Ru4IrNi3 (space group Fmm2)
functional: PBEsol
atomic volume: 12.5 Å³ per atom